Within r²SCAN, Ge (P4₃2₁2) is found to have an onset of strong absorption (10 per μm) of 1.395 eV, a reflectance at 589 nm of 59.06 %, a refractive index at 589 nm of 6.145, an extinction coefficient at 589 nm of 2.999, a refractive index at 193 nm of 0.921 and an extinction coefficient at 193 nm of 2.490. Measurements on Ge (amorphous) find a refractive index of 4 (long-wavelength limit).

ordered MoS₀.₅Se₁.₅ (P2₁/m) was studied in LDA, where its calculated band gap equals 0.81 eV.